Formula & System & Method & Remark & Result \\
\hline
a Si dangling bond (backed by two Si and one O) near the interface of SiO2 on Si(001) & 1.2 Å into the Si from interface 1, total charge +1, reaction: Si-H + H on an anion → bare Si + H2 & HISS + transition-state theory with a kT/h prefactor & one path at one site in one model; the reactants have a lower arrangement; the same calculation in HSE06 missed its lab check & log10 of the zero-point-corrected forward rate per second (at 125 °C) 1.6; log10 of the zero-point-corrected forward rate per second (at 400 °C) 6.5 \\
C dangling bond back-bonded to three Si atoms near the interface of SiO2 on the polar faces of 4H-SiC (model 4) & 0.7 Å into the 4H-SiC from interface 2, the C face, (000-1), of 4H-SiC against SiO2, total charge 0, reaction: C• + H2 → C-H + H & r2SCAN+rVV10 + transition-state theory with a kT/h prefactor & one path at one site in one model; the same calculation in HSE06 missed its lab check & log10 of the zero-point-corrected forward rate per second (at 125 °C) 9.1; log10 of the zero-point-corrected forward rate per second (at 400 °C) 10.9; log10 of the zero-point-corrected reverse rate per second (at 125 °C) 10.7; log10 of the zero-point-corrected reverse rate per second (at 400 °C) 11.8 \\